- bcc vanadium, Mo_V defect, site fraction 1/32: DFT-PBEsol ΔE_sub -0.34 eV
- InK₃Br₄ [I4/mmm], (100) facet, 6.5 Å thin film: HSE03 (remark: doubtful: it includes the strain energy of another functional's geometry) surface energy 0.09 J/m²
- Zn₂CuY₃ [P4/mmm], (101) facet, 13.2 Å thin film: HISS calculated E_gap 0.00 eV
- ordered Hf₄.₅Ti₀.₅In [P4/mmm], Ta_Hf defect (site 2 of 4), site fraction 1/18: DFT-HSE06 DOS within ~0.4 eV of EF 0.793 states/eV per atom
- Au₂Mg₂Ca [P4/mmm], neutral V_Mg defect, supercell of 30 atoms: DFT-r2SCAN DOS within ~0.4 eV of EF 0.426 states/eV per atom
- K₂H₆SnO₆ [R3̄], neutral V_Sn defect, 60-atom supercell, referenced to the pure elements: DFT-PBEsol E_f 8.06 eV
- SnZrSSe₃ [Pm], nanosheet, 1-layer: MS0 orientationally averaged effective hole mass (harmonic average) 0.293 m_e
- Sn₂CaBr₆ [C2/m], nanosheet, 2-layer: DFT (LDA) IP 6.62 eV
- MoNbSe₄ [R3m], neutral Nbᵢ defect, 24-atom supercell, referenced to the pure elements: DFT-r2SCAN (remark: doubtful: it includes the strain energy of another functional's geometry) E_f 0.53 eV
- LaBrI₂ [P2₁/m], (010) facet, 11.4 Å thin film: r²SCAN+D4 IP 6.21 eV
- CuNiLaSi₂, (100)-oriented film, thickness t ≈ 8 Å (ordered-cell indices), Ag substitution at the outermost Cu sites: DFT-HSE06 WF 4.05 eV
- CuAg₈ [P3̄1m], neutral V_Ag defect (next to 9 Ag and 3 Cu), supercell of 27 atoms, under copper-rich conditions: PET-OMAD-S (machine-learned potential) E_f 1.11 eV
- Ni₆PdCo₅ [Cmmm], neutral V_Co defect (site 1 of 3), supercell of 36 atoms: DFT-r2SCAN DOS within ~0.4 eV of EF 0.906 states/eV per atom, spin polarization P close to the Fermi level -70.84 %, total spin moment per cell 40.96 μB, maximum spin magnetic moment on a single atom 2.098 μB
- In₂Au₄Sb [P2₁/m], neutral In_Au defect (10-fold site), 28-atom supercell, referenced to the pure elements: DFT-PBEsol E_f 0.07 eV
- Cu₃CoMg₂O₆ [Pm]: DFT-r2SCAN ρ 5.564 g cm⁻³, mean nearest-neighbor separation 1.965 Å, lattice parameter a 3.115 Å, cell parameter along the b axis 4.053 Å, unit-cell edge length c 9.346 Å, interaxial angle β in the conventional cell 94.38 °
- Ni₂Zr₂Sb [P4/mbm], (101) facet, 9.6 Å thin film: DFT-HSE06 (remark: doubtful: it includes the strain energy of another functional's geometry) surface energy 1.73 J/m²